When the band of the O-H stretch of hydrogen-bonded OH bonded to Si (the higher in wavenumber of 2 such; one mode per cell) at the reacting site before the step O-H* + Hf(NEtMe)4 → O-Hf(NEtMe)3* + HNEtMe on amorphous SiO2 with 4.1 OH per nm² (1.5 nm² cell) is calculated with rev-vdW-DF2 (remark: one small patch, and a learned potential made the glass), the bond length averaged over the stretching bonds is 0.985 angstrom.
When the band of the Ge-Cl stretch of Cl bonded to Ge (one mode per cell) at the reacting site before the step GeH4(g) + Cl* → GeH3* + HCl(g) (at a surface Ge atom next to Si) on Cl-covered Si(001)-2×1 (2.4 nm² cell) is calculated with DFT-PBEsol, the bond length averaged over the stretching bonds is 2.167 angstrom.